HISS run on SiO2 on (001)-oriented Si, Si dangling bond (backed by three Si, a model of the Pb1 centre) near the interface, 0.6 Å into the Si from interface 2, total charge 0, reaction: Si• + H2 → Si-H + H (remark: one path at one site in one model; the same calculation in HSE06 missed its lab check) finished: forward activation energy = 1.02 eV
r²SCAN run on a regular Si-O bond near the interface of amorphous SiO2 on amorphous InGaZnO4, 0.4 Å into the amorphous InGaZnO4 from interface 1, total charge 0, reaction: Si-O + H2 → Si-H + H-O (remark: one path at one site in one model; not checked against measurements) finished: forward activation energy = 1.74 eV, reverse activation energy = 1.81 eV, reaction energy = -0.06 eV
r²SCAN run on near-interface Si dangling bond with three N back-bonds at Si3N4 on both polar faces of GaN, 1.0 Å into the amorphous Si3N4 from interface 2, the N face, (000-1), of GaN against Si3N4, total charge 0, reaction: Si-H + NH3 → Si-NH2 + H2 (remark: one path at one site in one model; not checked against measurements) finished: forward activation energy = 2.03 eV, reverse activation energy = 1.19 eV, reaction energy = 0.84 eV
LC-ωPBE run on near-interface Ge dangling bond with three Ge back-bonds at GeO2/Ge(001), 1.5 Å into the Ge from interface 2, total charge 0, reaction: Ge• + HF → Ge-F + H (remark: one path at one site in one model; the released atom ends up bonded, not free; more than one step, with one saddle converged; the reactants have a lower arrangement; not checked against measurements) finished: forward activation energy = 1.08 eV
r²SCAN run on O vacancy near the interface of HfO2/SiO2 on the Si(001) substrate, 0.3 Å into the Si from interface 1, the upper (001) face of Si against SiO2, total charge 0, reaction: Si-Si + H2O → Si-OH + H-Si (remark: one path at one site in one model; not checked against measurements) finished: forward activation energy = 3.22 eV, reverse activation energy = 1.62 eV, reaction energy = 1.60 eV
r²SCAN run on a regular Si-Si bond near the interface of SiO2 on relaxed Si0.25Ge0.75(001), 0.7 Å into the Si0.25Ge0.75 from interface 2, total charge +1, reaction: Si-H-Si → Si-Si + H on a nearby anion (remark: one path at one site in one model; not checked against measurements) finished: forward activation energy = 1.90 eV
HSE run on an O vacancy near the interface of Si4O5N2 on Si(001), 0.8 Å into the amorphous Si4O5N2 from interface 1, total charge 0, reaction: among the atoms of Si-Si + H2, a step that breaks H-H and forms Si-H and Si-H (remark: one path at one site in one model; a more direct path may be much lower; not checked against measurements) finished: forward activation energy = 0.70 eV, reverse activation energy = 2.91 eV
RPBE run on N3≡Ga• dangling bond near the SiO2/GaN(1-100) interface, 0.7 Å into the GaN from interface 1, total charge 0, reaction: Ga• + H2 → Ga-H + H (remark: one path at one site in one model; a doubtful saddle; no saddle lies above both ends; not checked against measurements) finished: forward activation energy = 1.09 eV
RPBE run on O-vacancy center near the dielectric/semiconductor interface of HfO2/SiO2/s-Si0.75Ge0.25(001) (strained to Si), 0.3 Å into the Si0.75Ge0.25 from interface 1, the upper (001) face of Si0.75Ge0.25 against SiO2, total charge 0, reaction: Si-Si + HF → Si-F + H-Si (remark: one path at one site in one model; not checked against measurements) finished: forward activation energy = 1.06 eV, reverse activation energy = 1.58 eV, reaction energy = -0.52 eV
r²SCAN run on O vacancy in the vicinity of the a-SiO2/a-HfO2 interface, 0.6 Å into the amorphous HfO2 from interface 2, total charge +1, reaction: H in the O vacancy → the vacancy + H on a nearby anion (remark: one path at one site in one model; an end point may not be fully relaxed; more than one step, with one saddle converged; the path dips below its start; not checked against measurements) finished: forward activation energy = 1.97 eV
HSE run on an As dangling bond (backed by one As, one Ga and one In) near the interface of Al2O3 on As-terminated In0.5Ga0.5As(001), 1.3 Å into the In0.5Ga0.5As from interface 1, the upper As-terminated (001) face of In0.5Ga0.5As against Al2O3, total charge 0, reaction: As• + H2 → As-H + H (remark: one path at one site in one model; the dangling bond's spin starts on another atom; the released atom ends up bonded, not free; the reactants have a lower arrangement; not checked against measurements) finished: forward activation energy = 1.02 eV
HISS run on N vacancy in the vicinity of the a-Si3N4/a-Al2O3 interface, 0.3 Å into the amorphous Si3N4 from interface 1, total charge +2, reaction: H in the N vacancy → the vacancy + H on a nearby anion (remark: one path at one site in one model; not checked against measurements) finished: forward activation energy = 1.40 eV, reverse activation energy = 3.04 eV, reaction energy = -1.64 eV
HSE run on SiO2 on Si0.75Ge0.25(110) pseudomorphic to Si, Si dangling bond (backed by three Si, a centre of the Pb family) near the interface, 0.7 Å into the Si0.75Ge0.25 from interface 2, total charge 0, reaction: Si-H → bare Si + H in a nearby bond (remark: one path at one site in one model; this method missed its lab check) finished: forward activation energy = 2.75 eV, reverse activation energy = 0.71 eV, reaction energy = 2.04 eV
r²SCAN run on regular O atom near the interface of amorphous Al2O3 on ZnO(11-20), 0.5 Å into the amorphous Al2O3 from interface 1, total charge +1, reaction: O-H → H on another O, sought towards the channel's middle (remark: one path at one site in one model; not checked against measurements) finished: forward activation energy = 0.42 eV, reverse activation energy = 0.06 eV, reaction energy = 0.36 eV
r²SCAN run on O vacancy in the vicinity of the a-In3GaZn2O8/a-Al2O3 interface, 5.1 Å into the amorphous Al2O3 from interface 2, total charge +2, reaction: H in the O vacancy + H on a nearby anion → the vacancy + H2 (remark: one path at one site in one model; the H2 is bound to the site; an end point may not be fully relaxed; not checked against measurements) finished: forward activation energy = 0.93 eV, reverse activation energy = 0.06 eV, reaction energy = 0.87 eV
RPBE run on unsaturated bond on a Si atom bonded to three C atoms, close to the interface of Al2O3 on 4H-SiC(0001), 0.8 Å into the 4H-SiC from interface 1, the Si face, (0001), of 4H-SiC against Al2O3, total charge 0, reaction: Si• + HF → Si-F + H (remark: one path at one site in one model; a route with other bond changes is lower; not checked against measurements) finished: forward activation energy = 0.78 eV, reverse activation energy = 0.72 eV